Calculations on Cs2PoI6 [Fm-3m] with r2SCAN+rVV10 yield a constant-volume specific heat capacity at 298 K of 0.180 J/g·K.
With r2SCAN meta-GGA, we obtain for LaNbO4 [P2/c] a constant-volume specific heat capacity at 298 K of 0.394 J/g·K.
With r2SCAN meta-GGA, we obtain for Bi2(SeO4)(TeO3)2 [C2/c] a constant-volume specific heat capacity at 298 K of 0.320 J/g·K.
With r2SCAN+rVV10, we obtain for tetragonal CsAuBr3 perovskite a constant-volume specific heat capacity at 298 K of 0.214 J/g·K.
With r2SCAN+rVV10, we obtain for Mg5Te4S [I-4m2] a constant-volume specific heat capacity at 298 K of 0.349 J/g·K.
With r2SCAN+rVV10, we obtain for SrMn2Sb2 [P-3m1] a constant-volume specific heat capacity at 298 K of 0.273 J/g·K.
With r2SCAN meta-GGA, we obtain for K2Ti4O9 [C2/m] a constant-volume specific heat capacity at 298 K of 0.688 J/g·K.
Calculations on colquiriite-type LiCaNiF6 with r2SCAN+U yield a constant-volume specific heat capacity at 298 K of 0.854 J/g·K.
With r2SCAN meta-GGA, we obtain for SrVHTeO6 [P21/c] a constant-volume specific heat capacity at 298 K of 0.488 J/g·K.
With r2SCAN+rVV10, we obtain for BaDyCuTe3 [Cmcm] a constant-volume specific heat capacity at 298 K of 0.196 J/g·K.
With r2SCAN meta-GGA, we obtain for La3Ga3Al2SnO14 [P321] a constant-volume specific heat capacity at 298 K of 0.420 J/g·K.
Calculations on 1:2 ordered perovskite Ba3MgTa2O9 with r2SCAN meta-GGA yield a constant-volume specific heat capacity at 298 K of 0.321 J/g·K.
Calculations on Al4TiO8 [C2/m] with r2SCAN meta-GGA yield a constant-volume specific heat capacity at 298 K of 0.748 J/g·K.
Calculations on NdZnSbO [P4/nmm] with r2SCAN meta-GGA yield a constant-volume specific heat capacity at 298 K of 0.263 J/g·K.
Calculations on Sc3CrO6 [R-3] with r2SCAN+U yield a constant-volume specific heat capacity at 298 K of 0.653 J/g·K.
With r2SCAN+U, we obtain for Ba3MnTa2O9 [P-3m1] a constant-volume specific heat capacity at 298 K of 0.316 J/g·K.
Calculations on CsRb2SiF7 [P4/mbm] with r2SCAN meta-GGA yield a constant-volume specific heat capacity at 298 K of 0.490 J/g·K.
With r2SCAN meta-GGA, we obtain for ordered CuAlTe0.5Se1.5 [C2] a constant-volume specific heat capacity at 298 K of 0.338 J/g·K.
With r2SCAN+rVV10, we obtain for Cs2ZrSe3 [Cmcm] a constant-volume specific heat capacity at 298 K of 0.244 J/g·K.
With r2SCAN meta-GGA, we obtain for Rb2Sn(IO3)6 [R-3] a constant-volume specific heat capacity at 298 K of 0.394 J/g·K.
Calculations on CsVP2S7 [C2] with r2SCAN meta-GGA yield a constant-volume specific heat capacity at 298 K of 0.500 J/g·K.
With r2SCAN meta-GGA, we obtain for MgTiSiO5 [Cc] a constant-volume specific heat capacity at 298 K of 0.756 J/g·K.
Calculations on YSbSe3 [P21/m] with r2SCAN+rVV10 yield a constant-volume specific heat capacity at 298 K of 0.269 J/g·K.
Calculations on BSF [P21/m] with r2SCAN+rVV10 yield a constant-volume specific heat capacity at 298 K of 0.841 J/g·K.
Calculations on delta-Y2S3 [P21/m] with r2SCAN meta-GGA yield a constant-volume specific heat capacity at 298 K of 0.418 J/g·K.
Calculations on Ca3MnN3 [Cmcm] with r2SCAN meta-GGA yield a constant-volume specific heat capacity at 298 K of 0.646 J/g·K.
Calculations on Mg3HgSe4 [Pmn21] with r2SCAN+rVV10 yield a constant-volume specific heat capacity at 298 K of 0.315 J/g·K.
With r2SCAN meta-GGA, we obtain for BaAl4O7 [C2/c] a constant-volume specific heat capacity at 298 K of 0.565 J/g·K.
Calculations on KLiSi2O5 [P21] with r2SCAN meta-GGA yield a constant-volume specific heat capacity at 298 K of 0.812 J/g·K.
With r2SCAN+rVV10, we obtain for Ba3Si2P4 [C2/c] a constant-volume specific heat capacity at 298 K of 0.342 J/g·K.
With r2SCAN meta-GGA, we obtain for K2Zr(BO3)2 [R-3m] a constant-volume specific heat capacity at 298 K of 0.652 J/g·K.
With r2SCAN meta-GGA, we obtain for MgHfN2 [Pnma] a constant-volume specific heat capacity at 298 K of 0.320 J/g·K.